gas-phase dissociative ionization e⁻ + Zn(NEtMe) → Zn + NEtMe⁺ (rearranged) + 2 e⁻ by ωB97M-V//ωB97X-D3(BJ) (remark: not checked against measurements) -> thermochemical reaction threshold ΔE(0 K) 5.53 eV
Ge in Fd$\bar{3}$m, no. 227, compressive loading in the [111] direction, uniaxial stress state by GGA-PBEsol -> true compressive stress at 17.5% compression 16.3 GPa, true compressive stress at 18% compression 15.3 GPa
gas-phase dissociative ionization e⁻ + SeH(NEtMe) → Se(NEtMe)⁺ + H + 2 e⁻ by ωB97M-V//ωB97X-D3(BJ) (remark: not checked against measurements) -> thermochemical reaction threshold ΔE(0 K) 10.34 eV
gaseous GeCl3(OtBu), name: (tert-butoxy)trichlorogermane by B2GP-PLYP-D3(BJ)//ωB97X-D3(BJ) (remark: not checked against measurements; the ion is at best metastable) -> IP_ad 9.69 eV
amorphous gallium-zinc oxide (5:1 Ga:Zn), Ga atom (bonded to 4 O; 3.95 Å from the defect) at an O vacancy holding one H (charge +1; as H on metal; the missing O was bonded to 3 Ga; nearest metals Ga at 2.0 Å, Ga at 2.4 Å, Ga at 2.5 Å, Ga at 3.1 Å and Zn at 3.5 Å) by LAK on r2SCAN geometries (remark: such values missed their lab check; a learned potential made the glass) -> NQCC C_Q for Ga-71 15.5 MHz
F-terminated Si(100)-(2×1) (one F per dimer atom), etch step (*Si)2(*SiF)Si• + NF3(g) → (*Si)2(*SiF)SiF + NF2(g) (the dangling bond taking F from NF3), computational cell spanning 1.18 nm² in the surface plane by RPBE//r2SCAN+rVV10 (remark: r2SCAN+rVV10 missed its lab check on barriers; semilocal DFT tends to lower or remove radicals' barriers) -> ΔE‡ relative to the adsorbed reactants -0.02 eV, TS energy relative to isolated reactants 0.19 eV, energy barrier for the back reaction from the adsorbed product complex 3.01 eV, max(E$_{later}$ − E$_{earlier}$) over all pairs of states on the reaction pathway, desorption included 0.20 eV
surface reaction BHOC(CF$_3$)(CHC(CF$_3$)(O))(ads) → hfac(ads) + BH(ads) on Ru(0001), hfac: hexafluoroacetylacetonate by RPBE//rev-vdW-DF2 -> activation barrier relative to the adsorbed reactant 1.21 eV
scandium and niobium co-doped tetragonal-phase HfO$_2$ (P42/nmc), at 3.12% and 3.12% of cation sites, respectively, fully relaxed Hf$_{30}$ScNbO$_{64}$ supercell, one special quasi-random structure by r²SCAN (remark: the same calculation in r2SCAN+rVV10 missed its lab check; the tetragonal cell is distorted, and is tetragonal only on average; functionals disagree widely) -> direction-averaged clamped-strain static permittivity 31.4, lowest eigenvalue of the clamped static dielectric tensor 17.3, second-largest principal static permittivity at constant strain 29.4, highest principal static relative permittivity at constant strain 47.6
the reaction W(CH3)* + O* → W(CH2)* + OH* on W(110) by RPBE//rev-vdW-DF2 -> activation barrier with respect to the separately adsorbed reactants 1.69 eV
Th at the fcc Ir Σ7 (321)[$\bar{1}$11] symmetric tilt GB, areal solute density 1/0.83 nm⁻² by GGA-PBEsol (remark: only its sign in r2SCAN was checked against measurements) -> Rice-Wang ΔW$_{sep}$ per solute, no solute migration to a better surface site after cleavage (< 0 embrittling) -2.65 eV
HfO2 in Pca21, F on O's site next to interstitial H, charge 0, at a 3-fold site of O, C1 symmetry, local vibrational mode: the 2nd highest of 3 by r²SCAN -> fraction of the mode's kinetic energy localized on the defect's H atom 0.95
amorphous SiO2 with 4.1 OH per nm², reaction O-H* + Hf(OiPr)4 → O-Hf(OiPr)3* + iPrOH (Hf(OiPr)4 = tetraisopropoxohafnium) at a full inhibitor layer of (dimethylamino)trimethylsilane (bound by SiMe3(NMe2) + H* → SiC3H9* + C2H7N; 2.8 per nm²), 1.45 nm² cell, gas at 10 Pa by transition-state theory on ωB97M-V//r2SCAN+rVV10 (remark: not checked against measurements; one patch of a glass that a learned potential made; the slab has a lower form; with estimated vibrations) -> activation energy of the reaction from the adsorbed state, from the local Arrhenius slope at 250 °C 1.01 eV, log10 of the first-order rate constant for reaction of the adsorbed species, in s⁻¹, at 250 °C -0.1, decadic logarithm of the reverse reaction rate constant, k in s⁻¹, at 250 °C 9.0, log10 of the reaction probability at 250 °C -12.0
gaseous OsCl3, name: osmium trichloride by ωB97X-D3(BJ) -> harmonic wave number ν̃ of vibration 1 of 6 in order of increasing energy 52 1/cm, harmonic wave number ν̃ of vibration 2 of 6 in order of increasing energy 97 1/cm, harmonic wave number ν̃ of vibration 3 of 6 in order of increasing energy 101 1/cm, harmonic wave number ν̃ of vibration 4 of 6 in order of increasing energy 406 1/cm, harmonic wave number ν̃ of vibration 5 of 6 in order of increasing energy 415 1/cm, harmonic wave number ν̃ of vibration 6 of 6 in order of increasing energy 442 1/cm
otherwise H-terminated Si(001)-(2×1), reaction AsH3(g) → AsH2* + H* (dissociative adsorption; AsH2 goes to the Si atom and H to the Ge atom) at the two atoms of one dimer (bare Si and bare Ge), cell cross-section 2.36 nm² parallel to the surface by rev-vdW-DF2//r2SCAN+rVV10 (remark: r2SCAN+rVV10 missed its lab check on barriers) -> forward reaction barrier from the adsorbed state 0.58 eV, E$_{TS}$ relative to separated reactants -0.19 eV, activation energy of the reverse reaction 1.77 eV
interstitial H in a-InGaZnO$_4$ at a reduced density of 4.75 g/cm³, 168-atom supercell, sample 8, E$_F$ at the CBM, referenced to ½H$_2$ by HSE06 (relaxed in HSE06) (remark: a learned potential made the glass; not checked against measurements; includes a lasting rearrangement of the glass) -> formation energy of a hydroxyl with two nearby trapped electrons at the most stable site in charge state -1 -0.49 eV
isolated system of one neutral yttrium atom and one neutral gold atom, most stable electronic state found, plus sign indicates excess positive charge on the Au side by scalar-relativistic r2SCAN -> electric dipole moment at an internuclear distance of 1.4 Å -7.24 D, electric dipole moment at an internuclear distance of 1.5 Å -2.32 D, electric dipole moment at an internuclear distance of 1.6 Å -2.64 D, electric dipole moment at an internuclear distance of 1.8 Å 0.88 D, electric dipole moment at an internuclear distance of 2 Å 0.33 D, electric dipole moment at an internuclear distance of 2.2 Å -0.35 D